LDA predicts that CaPb₂Te₃ in Immm (remark: without LO-TO splitting) has a top zone-centre optical mode of 174 1/cm.
SevenNet-l3i5 (machine-learned potential) gives Ag₈Co in I4/mmm (remark: not the ground state; without LO-TO splitting) a top zone-centre optical mode of 150 1/cm.
HSE gives Mo₂Ag₂CoAl₃ in P4mm (remark: doubtful; without LO-TO splitting) a top zone-centre optical mode of 371 1/cm.
PET-OMat-S+D3(BJ) (machine-learned potential) gives Cd5SnS5Se in Cm (remark: without LO-TO splitting) a top zone-centre optical mode of 304 1/cm.